First-principles data

DFT (r2SCAN) run on barium lanthanum niobium oxide (Ba2LaNbO6) (C2/m), +2% uniaxial deformation along [100] (remark: without LO-TO splitting) finished: highest zone-center phonon = 760 cm⁻¹
DFT (LDA) run on Al8In intermetallic (I4/mmm) (remark: doubtful) finished: density of states within about 0.2 eV of the Fermi level = 0.385 states/eV per atom
DFT-PBEsol run on K2TaBiO6 (Fm-3m) finished: electron effective mass = 0.27 electron masses
MACE-MPA-0 (machine-learned potential) run on scandium indium gallium oxide (Sc2InGaO6) (P-3m1) finished: formation energy = -2.63 eV per atom